Simulation summary

Q: What does PBEsol give for In3ScSr2O8 in R-3m?
A: The frequency of the lowest Γ-point optical mode (negative values denote imaginary frequencies) is 94.91 1/cm, the orientationally averaged electronic relative permittivity ε_r,∞ is 4.185, the n_∞ (orientational average) is 2.046 and the birefringence (n_e − n_o) is 0.022.

Task: estimate the PBEsol+SOC result for Sn2Co4CuMn in P4/mmm.
Answer: average DOS within approximately ±0.4 eV of the Fermi level 0.989 states/eV per atom, maximum local spin moment 3.007 μB and magnitude of the largest atomic orbital magnetic moment 0.045 μB